crystal; symmetry; case; functional; remark; result
RuSi; No. 221; Ga_i defect; r2SCAN; "not checked against measurements; it pushes an atom of Si off its site"; Ga defect formation energy (reference: elemental bulk Ga) 6.71 eV
Si-site W at the Σ11 symmetric tilt grain boundary with (113) boundary plane and [1-10] tilt axis in fluorite NiSi2; -; areal solute density 1/0.72 nm⁻²; r2SCAN; "not checked against measurements; the cut leaves faces that lie above the crystal's plain ones"; "solute-induced change in the work of separation per solute atom in the Rice-Wang model, solute staying where cleavage leaves it (negative = embrittling) 2.41 eV; ΔW_sep per unit area, no solute redistribution after cleavage 0.54 J m⁻²; free-surface segregation energy from its most stable form, off the lattice sites beside an empty Si site, in bulk NiSi2 (negative if bound) (solute left where the cleavage finds it) 1.65 eV"